Calculated properties

La on InGaP2(001) by r2SCAN with HSE06 band edges (remark: this method failed a lab check: a barrier's change between two contacts on one III–V crystal; this method failed a lab check: a barrier's change between two nitrides or other such compounds on Si or Ge) => electron injection barrier 0.164 eV, hole injection barrier 1.57 eV
R-3m Sb(0001) on P212121 BaSiO3(001) by r2SCAN+rVV10 with HSE06 band edges (remark: this method failed a lab check: a barrier's change between two metals on one substrate) => electron injection barrier 3.87 eV, hole injection barrier 2.59 eV
YZn(110)/KLaTe2(10-14) interface by r2SCAN+rVV10 with HSE06 band edges (remark: this method failed a lab check: a barrier's change between two metals on one substrate) => electron injection barrier 0.321 eV, hole injection barrier 1.64 eV
Fm-3m Al(111) on Fm-3m K2S(111) by r2SCAN+rVV10 with HSE06 band edges (remark: this method failed a lab check: a barrier's change between two metals on one substrate) => electron injection barrier 2.60 eV, hole injection barrier 0.759 eV
Co(0001) coating on HfSiO4(100) by r2SCAN+rVV10 with HSE06 band edges => electron injection barrier 2.69 eV
RhSi(100)/PrOI(001) interface by r2SCAN+rVV10 with HSE06 band edges (remark: this method failed a lab check: a barrier's change between two metals on one substrate; 4f levels left out) => electron injection barrier 1.37 eV, hole injection barrier 2.95 eV
MnPd(001)/Sb2Se3(100) interface by r2SCAN+rVV10 with HSE06 band edges (remark: this method failed a lab check: a barrier's change between two metals on one substrate) => electron injection barrier 0.0384 eV, hole injection barrier 1.30 eV
SrPd5(10-10)/KNdS2(0001) interface, lattice match 3 by r2SCAN+rVV10 with HSE06 band edges (remark: this method failed a lab check: a barrier's change between two metals on one substrate; 4f levels left out) => electron injection barrier 2.77 eV, hole injection barrier 0.300 eV
Ta(110)/SnSe(010) (Cmcm) interface by r2SCAN+rVV10 with HSE06 band edges (remark: this method failed a lab check: a barrier's change between two metals on one substrate) => electron injection barrier 0.227 eV, hole injection barrier 0.262 eV
YSi on CdS(0001) by r2SCAN with HSE06 band edges (remark: this method failed a lab check: a barrier's change between two contacts on one III–V crystal; this method failed a lab check: a barrier's change between two nitrides or other such compounds on Si or Ge) => electron injection barrier -0.173 eV, hole injection barrier 2.34 eV
Al(110)/AgGaS2(101) interface by r2SCAN+rVV10 with HSE06 band edges (remark: this method failed a lab check: a barrier's change between two metals on one substrate) => electron injection barrier 0.843 eV, hole injection barrier 1.43 eV
Pnma IrGe(001) on I41/amd HfSiO4(100) by r2SCAN+rVV10 with HSE06 band edges (remark: this method failed a lab check: a barrier's change between two metals on one substrate) => electron injection barrier 2.66 eV, hole injection barrier 4.62 eV